Q: What does WC give for the (100) surface plane of Ni3Ge (I4/mmm, no. 139) (3.6 Å thick film)?
A: The calculated band gap is 0.00 eV.